DFT results

An O atom (bonded to 1 In, 1 Ga and 2 Zn at 1.86 to 2.25 Å) in low-density amorphous structure of InGaZnO$_{4}$ at 5.53 grams per cubic centimetre (defect-free, melt-quenched sample 6) was studied in LAK on r2SCAN geometries (remark: such values missed their lab check; a learned potential made the glass; the sign means little, as η is near 1), where its ¹⁷O NMR quadrupolar coupling parameter C_Q equals 2.89 MHz.